We ran HISS+SOC on the (100) surface of LiCdPSe4 in I-4 (6.2 Å film) and found that its calculated E_g (direct) is 3.465 eV.